First-principles data

According to LDA, WReSeTe3 [P3m1] has a density of electronic states g(E) within roughly 0.2 eV on either side of the Fermi level of 0.558 states/eV per atom. According to r2SCAN, Re2O4Cl5 [P1] (+1.5% biaxial strain in the (001) plane) has a net magnetization of 0.09 μB per atom. At the SevenNet-0 (machine-learned potential) level, ordered Ta0.5Nb0.5C [P-6m2] shows a V/N of 13.3 Å^3/atom. According to r2SCAN, Sr2OCl2 [Cmmm] (pressurized to 1.5 GPa) (remark: doubtful) has a harmonic mean of the directional hole effective masses of 2.174 m0.